First-principles data

r2SCAN, from the Fermi surface gives Co$_3$RuAl$_4$ [#166] an average plasma frequency ω$_p$ of 4.43 eV.
r2SCAN predicts that GeSi$_{38}$BC$_{39}$As [#1] has a formation energy from the elements of -0.25 eV/atom.
B3LYP gives TlRh15(BO3)16 [R-3] a calculated bandgap energy of 3.26 eV.
r2SCAN gives MnAs$_2$ [#205] a D$_{calc}$ of 6.10 g cm⁻³, a ΔE vs. competing phases of 45 meV atom⁻¹, a cohesive energy of the solid of 3.24 eV/atom and an electronic DOS g(E$_F$) of 0.17 per eV per atom.
r2SCAN+rVV10, against HSE06's band edges gives a hydrogen interstitial in Cu$_5$Be$_2$B$_5$Te$_{12}$ [#82] a depth of the donor charge transition level from the CBM of 1.69 eV, an acceptor level position above E$_v$ of 0.09 eV, an energy separation between the deepest defect level and the nearest band edge of 0.09 eV and an E$_f$(H_i⁺, E$_F$ = E$_{VBM}$) of 1.72 eV.
the study of adsorption in HSE06 (starting from r2SCAN+rVV10's structures) predicts that the (010) surface of CuNiVO4 [Cmcm] (slab: large) has an energy of adsorption of CO from the Heyd–Scuseria–Ernzerhof (HSE06) functional of -0.54 eV.
r2SCAN predicts that Al$_{32}$AsP$_{31}$ [#6] has a D$_{calc}$ of 2.38 g cm⁻³, a ΔE vs. competing phases of 37 meV atom⁻¹ and a cohesive energy of the solid of 4.19 eV/atom.
PBEsol predicts that Zr8C7Sb2 [P-3m1] has a magnetization M of 0.00 μ_B/atom.
r2SCAN gives Hg$_3$ScHf$_5$N$_5$ [#156] an average surface energy of the equilibrium crystal shape of 0.94 J/m2, a Wulff area fraction of the main facet family of 55 %, a particle flatness (Wulff model) of 2.48, a particle elongation (Gibbs–Wulff construction) of 1, a sphericity Ψ of the equilibrium particle shape of 0.75 and a formation energy at a particle size of 5 nm of -1.305 eV/atom.
r2SCAN gives the (20-1) surface of Na2Dy2Cu4Sc2S9 [C2/m] a surface energy per unit area of 0.65 J/m2.
OFR2 predicts that Ni2ZnGe [Fm-3m] has a magnetization M of 0.00 μ_B/atom.
HSE06 gives Ba2BiAlSeS4 [Pnma] a calculated bandgap energy of 3.11 eV.